Simulation summary

Calculations on potassium sodium tantalum sulfide (KNaTa2S6) (#123) with DFT (PBE) (remark: doubtful) yield a density of states within about 0.2 eV of the Fermi energy of 0.294 states/eV per atom.

With DFT-LDA, we obtain for sodium bismuth arsenide (Na6BiAs) (#123) (remark: doubtful) a single-crystal elastic constant C44 of 27.04 GPa, a Voigt-Reuss-Hill Poisson ratio ν_VRH of 0.291, a longitudinal wave velocity of the polycrystalline aggregate of 3.388 km s⁻¹, a polycrystalline transverse sound velocity of 1.838 km s⁻¹ and a Debye characteristic temperature from elastic data of 213.2 K.

Calculations on Sn4S7Se (R3m) (-1% uniaxial strain along [0001]) with DFT (PBE) yield a cell volume per atom of 24.7 Å^3/atom.

Calculations on calcium hafnium zirconium oxide (Ca2HfZrO6) (#123) (under 10 GPa) with DFT (PBEsol) yield a cell volume per atom of 12.9 Å^3/atom.

Calculations on Ti2Co3Al3 intermetallic (#115) (-0.75% (001) biaxial strain) with EAM (force field) yield a cell volume per atom of 14.6 Å^3/atom.

With DFT (PBE), we obtain for Pt3Ga7 (Im-3m) a ΔE_f of -0.54 eV per atom.

With DFT-LDA, we obtain for manganese telluride (MnTe) (#166) (remark: doubtful: it includes the strain energy of another functional's geometry) a ΔE_f of 0.30 eV per atom. Experiment gives MnTe (NiAs type, P63/mmc) a formation enthalpy of -111.3 kJ/mol.

With DFT (PBEsol), we obtain for lead tin selenide (PbSnSe2) (#166) (under 4 GPa) a cell volume per atom of 25.7 Å^3/atom.

Calculations on CaCN2 (R-3m) (+2.4% uniaxial strain along [11-20]) with DFT (PBEsol) yield an average ε_∞ of 3.362 and an orientationally averaged refractive index in the long-wavelength limit of 1.834.

Calculations on ordered Zn0.5Cd0.5Te (#115) (+3.6% (001) biaxial strain) with DFT (PBE) yield an E(ε) − E(0) of 12.25 meV/atom and a mean biaxial stress (tension positive) of 1.594 GPa.

Calculations on spinel Mg2SiO4 (-1% (001) biaxial strain) with DFT (PBE) (remark: doubtful) yield a directional harmonic mean hole mass ⟨1/m_h*⟩⁻¹ of 8.751 mₑ.

With PBE+D3(BJ), we obtain for As2SeTe2 (#166) (remark: doubtful: the gap is so narrow that the bands may be inverted) an average electron effective mass of 0.06 mₑ.

With DFT (PBEsol), we obtain for calcium zirconium tin oxide (Ca3Zr2SnO9) (#123) (under 3 GPa) a cell volume per atom of 13.3 Å^3/atom.

Calculations on hafnium ruthenium platinum silicide (HfRuPtSi2) (#119) with RPBE (remark: doubtful: it includes the strain energy of another functional's geometry) yield a ΔE_f of -0.72 eV per atom.

Calculations on gallium vanadium carbide (GaVC2) (#160) with MACE-MPA-0 (machine-learned potential) yield a ΔE_f of 0.29 eV per atom.

With DFT (PBEsol), we obtain for InGaPAs (P3m1) (-2.4% biaxial strain in the (0001) plane) a cell volume per atom of 23.2 Å^3/atom.

Calculations on CoPt3Ge2Si2 (Pm) with rSCAN yield a density of states within about 0.2 eV of the Fermi energy of 0.295 states/eV per atom.

Calculations on h-ScN with PET-OMAD-S+D3(BJ) (machine-learned potential) yield a ΔE_f of -2.05 eV per atom. Experimentally, ScN (cubic, Fm-3m) has a formation enthalpy of -313.8 kJ/mol (298 K).

Calculations on Ti6SeS5 (P-6m2) with PET-OMat-S (machine-learned potential) yield a single-crystal elastic constant C44 of 150.5 GPa, a Voigt-Reuss-Hill Poisson ratio ν_VRH of 0.208, a longitudinal wave velocity of the polycrystalline aggregate of 7.394 km s⁻¹, a polycrystalline transverse sound velocity of 4.491 km s⁻¹ and a Debye characteristic temperature from elastic data of 596.8 K.

With DFT (PBE), we obtain for Be3CdO4 (Amm2) (on the lattice of Be3CuO4) an average distance from each atom to its closest neighbor of 1.632 Å and an average Cd-site bond length (4 nearest neighbors) of 2.054 Å.

Calculations on MgPbO2 (P4mm) (at 3 GPa) with GLLB-SC yield a computed minimum direct band gap of 3.775 eV.

With r2SCAN meta-GGA, we obtain for Ni2Ge (P63/mmc) (at 15 GPa) a cell volume per atom of 10.8 Å^3/atom.

Calculations on mercury gallium sulfide (HgGa2S4) (#111) with DFT (PBE) yield an a-axis length of 5.282 Å, a unit cell dimension c of 5.924 Å, a ρ_calc of 4.704 g/cc and an average distance from each atom to its closest neighbor of 2.360 Å. Experimentally, HgGa2S4 (chalcopyrite type, I-4) has a density of 4.95 g/cm³.

With DFT (PBE), we obtain for copper gallium oxide (CuGaO2) (#156) a ΔE_f of -1.04 eV per atom.

With r2SCAN meta-GGA, we obtain for InB5P6 (#8) a density of states within about 0.4 eV of the Fermi energy of 0.088 states/eV per atom.

With DFT (PBE), we obtain for a nanosheet of TaRe2S5Se (uniaxially strained in-plane by +2.4%, normal to a shortest lattice vector) a computed energy gap of 0.00 eV.

With DFT (PBEsol), we obtain for SrFe2ZrO6 (Imm2) (+1% biaxial strain in the (001) plane, other dimensions held) a computed energy gap of 0.00 eV.

Calculations on strontium hafnium oxide (SrHfO3) (#99) with GW (G0W0@LDA) yield a computed energy gap of 5.79 eV. As measured, SrHfO3 (cubic perovskite, Pm-3m) has a band gap of 6.1 eV.

Calculations on iridium titanium silicide (Ir6TiSi2) (#174) (under 9 GPa) with DFT (PBEsol) yield a cell volume per atom of 13.8 Å^3/atom.

Calculations on titanium molybdenum hydride (TiMoH) (#8) (-2.4% (100) biaxial strain, out-of-plane dimension fixed) with DFT (PBE) yield an average distance from each atom to its closest neighbor of 1.829 Å, a minimum first-shell distance around Ti of 1.856 Å and a largest Ti–ligand distance in the first coordination shell of 1.856 Å.

With PBE+D3(BJ), we obtain for tin telluride (SnTe2) (#186) (remark: doubtful) a density of states within about 0.2 eV of the Fermi energy of 0.521 states/eV per atom.

With r2SCAN meta-GGA, we obtain for In2AlP2Sb (#44) (+2% axial strain in the [001] direction) (remark: doubtful) a directional harmonic mean hole mass ⟨1/m_h*⟩⁻¹ of 0.158 mₑ.